rev-vdW-DF2//r2SCAN+rVV10 predicts that SiHCl3 on hydroxylated α-quartz SiO2(0001) with 9.7 geminal (Q2) silanols per nm² (non-dissociative adsorption, θ = 0.70 nm⁻²) (remark: the same calculation in r2SCAN+rVV10 missed its lab check) has an adsorption energy (negative if bound) of -0.30 eV. r2SCAN+rVV10 predicts that PH3 adsorbed on bare AlN(10-10) (coverage 1.08 per nm², intact) (remark: not checked against measurements) has an adsorption energy (negative if bound) of -1.13 eV.